{"compound": "cubic Sc2O3", "space_group": "Ia-3", "system": "vacancy of O next to interstitial H, charge -1", "method": "r2SCAN meta-GGA", "remark": "such values missed their lab check, which had only other elements", "scandium 2p initial-state core-level shift (CLS) in binding energy with respect to the pristine crystal, for the one atom with the lower value among 2 inequivalent types 1.8 Å from the center of the defect [eV]": -0.75, "Sc 2p BE shift vs. defect-free bulk in the initial-state approximation (single atom 1.8 Å from the defect centre, higher-valued of 2 environments at this distance) [eV]": -0.55, "initial-state chemical shift of the scandium 2p binding energy for one atom 2.7 Å from the centre of the defect, referenced to the perfect lattice [eV]": -0.56, "initial-state chemical shift of the scandium 2p binding energy for one atom 3.0 Å from the centre of the defect, referenced to the perfect lattice [eV]": -0.51, "scandium 2p initial-state core-level shift (CLS) in binding energy with respect to the pristine crystal, for the one atom with the lower value among 2 inequivalent types 3.1 Å from the center of the defect [eV]": -0.21, "Sc 2p BE shift vs. defect-free bulk in the initial-state approximation (single atom 3.1 Å from the defect centre, higher-valued of 2 environments at this distance) [eV]": -0.10}